Crystal	Symmetry	Case	Functional	Remark	Result
Nb2N	P-31m, #162	substitutional Ga on the Nb site, chemical potentials bounded by the elemental phases or spontaneous vacancy formation, competing compounds not considered	PBEsol on r2SCAN geometries	not checked against measurements	Ga impurity formation energy in the Nb-rich limit, referenced to bulk Ga 2.27 eV; Ga impurity formation energy in the N-rich limit, referenced to bulk Ga 0.66 eV
CH3CH2OH(ads) → CH3CH2O(ads) + H(ads) on Mo(110) at a C6H6 precoverage of 1.7 nm⁻²	-	in-plane cell area 1.75 nm²	rev-vdW-DF2	-	dTS(O-H), breaking bond 1.18 Å; imaginary frequency of the transition state (magnitude, rigid slab) 1036 cm-1; Bader charge on the adsorbate in the transition state (net) -0.38 e; ZPE difference between transition state and initial state -0.17 eV
argutite (GeO2)	-	substitutional Si on the Ge site complexed with substitutional As on the Ge site, charge 0, spin 1/2, about C2v symmetry, nucleus: Ge with 6 O at 1.87 to 1.92 Å, 2.93 Å from the atom with the most spin	DD-PBE0 on HSE06 geometries	this charge is never the stable one	Voronoi spin population of the atom 0.007 electrons
InGaZnO4 (R3m) with P on 11.1% of the Ga sites (1.4×10²¹ cm⁻³)	-	crystal with Ga and Zn in separate layers, periodic array of neutral dopants, at the undoped r2SCAN lattice, site symmetry m, no spin-orbit coupling	TASK on r2SCAN geometries	the same calculation in HSE06 missed its lab check; another form is close in energy, and other methods may prefer it	Fermi level position above the VBM 4.313 eV; upward shift of the absorption onset energy 1.647 eV; electron optical mass 0.636 mₑ; bare plasma frequency ωp 2.43 eV
solid Zr2(thd)2(OiPr)6	-	molecular crystal, P-1, 1 formula unit per primitive cell, disordered crystal approximated by an ordered cell	r2SCAN-D4//rev-vdW-DF2	the same calculation in rev-vdW-DF2 missed its lab check on differences between like compounds; melting and decomposition are ignored; this method overstates metal-organics' vapor pressures, on average over tenfold; a very soft mode may overstate the entropy and pressure	decimal logarithm of the saturated vapour pressure in Pa at 25 °C -6.9; decimal logarithm of the saturated vapour pressure in Pa at 175 °C 2.8; decimal logarithm of the saturated vapour pressure in Pa at 225 °C 4.8; decimal logarithm of the saturated vapour pressure in Pa at 275 °C 6.3
amorphous InGaZnO4 (cooled at 3 K/ps)	-	Zn atom (bonded to 4 O at 1.90 to 2.11 Å), defect-free, quenched sample 6	r2SCAN with semicore states	such values missed their lab check; a learned potential made the glass	⁶⁷Zn C_Q 26.0 MHz
bare Si(100), with buckled dimers (p(2×2))	-	one impact of a neutral 50 eV Ne atom, incident along the normal, on a line that passes 1.79 Å from Si at the top and 0.84 Å from Si 1.4 Å below the top, slab at 0 K	r2SCAN meta-GGA	not checked against measurements; not converged with the k-mesh; one trajectory, not a mean	residual energy change of the relaxed slab with the Ne and everything it emitted, at rest, versus the pristine slab and the isolated projectile 9.73 eV
α-cristobalite SiO2(101) with a surface chlorine density of 4.9 nm⁻²	-	etch step (*O)2SiCl2 + HCl(g) → (*O)SiCl3 + *OH (HCl breaking the Si-O back bond; once the site has reacted with 1 HCl), simulation cell of 1.63 nm²	transition-state theory on RPBE//r2SCAN+rVV10	r2SCAN+rVV10 missed its lab check on barriers	log10 of the reaction rate per free site in s⁻¹ from the gas phase at 1 Torr and 25 °C -33.2; log10 of the reaction rate per free site in s⁻¹ from the gas phase at 1 Torr and 250 °C -18.1; log10 of the reaction rate per free site in s⁻¹ from the gas phase at 1 Torr and 600 °C -10.1
cleavage of the Si-H bond of SiH2(GeH3)-H (a cluster model of SiGe) by OH⁻ with N(CH3)4⁺ in aqueous solution	-	1 M pre-complexed etchant, +3 explicit H2O, associative route	r2SCAN-D4/SMD//B3LYP-D4	this method missed its lab check; in ωB97M-V/SMD it lies below a neighboring minimum, so is no barrier from that side	free energy of the third activated complex (H transfer) relative to the sum of the individual reactant free energies at 25 °C 35.6 kJ/mol
alpha-Al2O3	R-3c, #167	substitutional Ga on the Al site complexed with substitutional C on the O site, charge +2, atom: Ga with 5 O at 1.92 to 2.12 Å and 1 C at 1.98 Å, part of the defect	HSE06 ΔSCF on r2SCAN geometries	such values missed their lab check, which had only other elements	Ga 2p core-level shift with respect to Ga_Al in the 0 charge state 0.24 eV
initially unpassivated iridium (100) surface with nitrogen adsorbed to an areal density of 6.8 atoms/nm²	-	removal of one surface atom as Ir(g), surface area of 1.18 nm² per cell	RPBE//r2SCAN+rVV10	not checked against measurements; an upper bound	lowest removal energy found among the sites, with any ligands supplied by the surface 7.04 eV
amorphous In-Ga-O with In:Ga = 1:5	-	Ga atom (with a share of the trapped electrons; neighbours O at 1.90, 1.91 and 1.92 Å; H at 2.17 Å; nearest metal Ga at 2.38 Å; 1.44 Å from the defect) at an O vacancy holding one H (charge -1; as H on metal; the missing O was bonded to 1 In and 2 Ga; nearest metals Ga at 1.4 Å, Ga at 1.6 Å, In at 2.4 Å, Ga at 2.8 Å and Ga at 3.4 Å)	r2SCAN meta-GGA	such values missed their lab check; a learned potential made the glass; metals trap two of the electrons, and in HSE06 such forms are almost never as stable as charge +1	⁷¹Ga C_Q -27.5 MHz; asymmetry parameter of the nuclear quadrupole interaction 0.32
anatase TiO2(001) hydroxylated to 4.7 terminal OH groups/nm²	-	surface Ti atom (bonded to 5 O, and to Cl of the adsorbate; 1.6 Å below the adsorbate-free surface's top heavy atom) beside intact adsorbed MoO2Cl2, adsorption density 0.78 nm⁻²	r2SCAN+rVV10	the real surface's full reconstruction is left out	shortest Ti–O bond length 1.76 Å; longest Ti–O bond 2.07 Å; interatomic distance of the Ti-Cl bond (substrate to adsorbate) 2.54 Å
β-phase Si3N4 (0001) surface functionalized with NH2 at 6.0 groups/nm² and NH at 6.0 groups/nm²	-	etch step (*N)ZrF3 + HF(g) + H2O(g) → *NH + H2O(g) + ZrF4(g) (HF breaking the last Zr-N back bond, with H2O as the proton's relay; once the site has reacted with 2 HF; Zr in place of the reacting Si atom; the site also has a dative bond to *NH2), simulation cell of 1.50 nm²	transition-state theory on rev-vdW-DF2//r2SCAN+rVV10	r2SCAN+rVV10 missed its lab check on barriers; a higher saddle may lie on the way; the products lie above the transition state	log10(k/s⁻¹) for barrier crossing from the adsorbed state at 25 °C -4.9; log10(k/s⁻¹) for barrier crossing from the adsorbed state at 250 °C 2.5; log10(k/s⁻¹) for barrier crossing from the adsorbed state at 600 °C 6.4
monoclinic HfO2	-	missing O atom complexed with substitutional S on the O site, charge -1, spin 1/2, on the O site with 3 Hf at a mean 2.08 Å and the O site with 3 Hf at a mean 2.08 Å, about C1 symmetry, nucleus: Hf with 7 O at 2.05 to 2.24 Å, 3.38 Å from the atom with the most spin	HSE06 hybrid DFT	this charge is never the stable one	Voronoi spin population of the atom 0.015 electrons; spin-up minus spin-down s occupation in the atom's PAW sphere 0.001 electrons; Nd↑ − Nd↓ in the atom's PAW sphere 0.015 electrons
YAG (Y3Al5O12)	-	substitutional Sc on the Al site, Wyckoff 16a site, 6-fold coordinated by O, mean neighbour distance 1.92 Å	r2SCAN meta-GGA	-	Bader charge of the Sc atom in charge state 0 2.11 e
cubic Y2O3	Ia-3, #206	substitutional Si on the Y site complexed with substitutional Al on the Y site, charge +1, C1 symmetry, local vibrational mode: the 3rd highest of 5, mainly a stretch of O-Si	r2SCAN meta-GGA	its lab check passed, but had no case like this	harmonic vibrational frequency 769 cm-1; harmonic wavenumber for ²⁸Si → ³⁰Si isotopic substitution at the Si atom of the defect 761 cm-1; ¹⁸O-labelled mode wavenumber in the harmonic approximation (label replacing one ¹⁶O at 1.69 Å from the Si of the defect) 749 cm-1
Ta2AlC	P63/mmc, #194	Na diffusion via vacancies, on the Al sublattice, in a pair with one Al vacancy	RPBE on r2SCAN geometries	not checked against measurements; activation energies built on it missed their lab check	in-plane migration barrier, (001) plane 0.80 eV; highest saddle-point energy for solute jumps, relative to the most stable solute–vacancy pair 0.68 eV
Co	P63/mmc, #194	under uniaxial strain perpendicular to (0001), in-plane lattice parameters fixed	RPBE	not checked against measurements; in PBEsol an instability sets in before the peak	ideal strength under uniaxial strain (first maximum of the true stress) 32.6 GPa; engineering strain corresponding to the ideal tensile strength 24 %
bixbyite In2O3	Ia-3	Al on In's site next to N on O's site, charge +2, spin 1/2, on the In site with 6 O at a mean 2.19 Å, about C1 symmetry	r2SCAN on HSE06 geometries	-	integrated spin density summed over all Al sites 0.00 electrons; integrated spin density summed over all In sites 0.02 electrons; integrated spin density summed over all N sites 0.70 electrons; integrated spin density summed over all O sites 0.28 electrons
the reaction Ru(chd)(CO)3* → Ru(CO)3* + chd* on Al-terminated RuAl(100) precovered with 4.3 C2H5 per nm²	-	1.61 nm² cell, chd: 1,3-cyclohexadiene	harmonic transition-state theory on rev-vdW-DF2	this method missed its lab check on clean surfaces' barriers; may be too fast, as any rise to the separated fragments isn't counted	log₁₀ of the forward rate constant kf (s⁻¹) at 200 °C 3.8; log₁₀ of the forward rate constant kf (s⁻¹) at 300 °C 5.3; log₁₀ of the forward rate constant kf (s⁻¹) at 400 °C 6.4
a shorted capacitor of wurtzite Al0.86Sc0.14N (0001) between Ta-ended TaN(111) electrodes	-	8 cation planes thick, ordered alloy with zigzag chains of the rarer cation, rock-salt TaN strained to fit the film, abrupt single-domain model	TASK on r2SCAN+rVV10 geometries	the same calculation in r2SCAN+rVV10 missed its lab check; an electrode reconstructed; includes any change in the interface's bonding	change in the interfacial barrier EC − EF on ferroelectric switching (P away from minus toward the electrode) -0.18 eV
W2C	P-31m	Pt on W's site, rich limits set by the pure elements or spontaneous vacancies, ignoring other compounds	r2SCAN meta-GGA	not checked against measurements	Pt impurity formation energy in the W-rich limit, referenced to bulk Pt 1.32 eV; Pt impurity formation energy in the C-rich limit, referenced to bulk Pt 1.28 eV
the aqueous cleavage of the Si-Si bond of SiH(SiH3)2-SiH3 (a cluster model of silicon) by OH⁻	-	6 further explicit waters, etchant at 1 mol/L, associative path	ωB97M-V/SMD//B3LYP-D4	this method missed its lab check	Gibbs free energy change from the separated reactants to the product complex at 25 °C -61.2 kJ/mol
hydroxylated β-Ga2O3(010), with 5.8 terminal OH and 5.8 bridging OH per nm²	-	C atom (in C2H6Al; bonded to 3 H and Al; C-Al 1.99 Å) of the adsorbed product of the step O-H* + AlMe3 → O-AlMe2* + CH4, coverage 0.73 per nm²	r2SCAN+rVV10	the product may have lower forms	shortest C–H bond length 1.09 Å; longest C–H bond 1.11 Å; height above the topmost non-hydrogen atom of the adsorbate-free surface 0.6 Å
amorphous In-Zn-O with In:Zn = 2:1	-	In atom (bonded to 6 O; 2.56 Å from the defect) at interstitial H (charge +1; as a hydroxyl; nearest metals Zn at 2.3 Å, In at 2.6 Å, In at 2.7 Å, In at 2.8 Å and In at 3.0 Å)	r2SCAN meta-GGA	not checked against measurements; a learned potential made the glass; without the cell's charged background, about 0.2 eV higher per unit of positive charge; with the core hole its sign may differ	initial-state contribution to the In 1s binding energy shift from the average over In atoms in the defect-free film 0.05 eV; ΔEB(In 1s, initial state) with respect to the same site in the defect-free cell 0.22 eV
GaAl7N8	Cm, #8	substitutional Re on the Ga site, atomically ordered alloy	r2SCAN with HSE06 band edges	-	minimum stable charge state -2 e
a-InGaZnO (In:Ga:Zn = 2:1:2)	-	In atom (bonded to 6 O at 2.10 to 2.56 Å), melt-quench model no. 6, without defects	r2SCAN with semicore states	such values missed their lab check, which had only other elements; a learned potential made the glass	¹¹⁵In NQCC (C_Q) 241 MHz
monoclinic ZrO2	-	substitutional Ga on the Zr site complexed with substitutional Cl on the O site, charge -1, spin 1/2, on the O site with 3 Zr at a mean 2.09 Å, about C1 symmetry, nucleus: Zr with 7 O at 2.05 to 2.30 Å, 5.64 Å from the atom with the most spin	PBEsol on HSE06 geometries	not checked against measurements; this charge is never the stable one	⁹¹Zr quadrupole coupling constant CQ -25.3 MHz
otherwise clean GaAs(001)-β2(2×4)	-	reaction AsH3(g) + CH3* → AsH2* + CH4(g) (exchange with a surface group; the molecule's H atom bonds to the surface group's C atom, and the rest of the molecule stays on the surface) at a surface Ga atom at the trench's edge, a neighbouring As bears H, 2.55 nm² cell	HSE06-D3(BJ)//r2SCAN+rVV10	not checked against measurements	ΔE‡ (from the adsorbed state) 1.24 eV; ΔE‡ measured from the infinitely separated reactants 0.40 eV; energetic span of the reaction path, desorption included (largest rise from any state to a later one) 1.24 eV
bare 4H-SiC(11-20)	-	etch step CF3I(g) → CF2 (near the surface, with no covalent bond to it) + F (on 1 Si) + I (on 1 C and 1 Si) (CF3I breaking its C-I bond), 1.07 nm² cell	ωB97M-V//r2SCAN+rVV10	not checked against measurements	barrier height measured from the adsorbed state 0.43 eV; relative energy of the transition state, with the separated reactants as zero -0.43 eV; reverse barrier 1.31 eV
gas-phase Cu(Me-amd) + O -> Cu(CH3NC(CH2)NCH3) + OH	-	Me-amd: N,N'-dimethylacetamidinate	PW6B95-D3(BJ)//ωB97X-D3(BJ)	the same calculation in ωB97M-V missed its lab check on transition metals' reaction enthalpies	enthalpy of reaction at 298 K -27.7 kJ/mol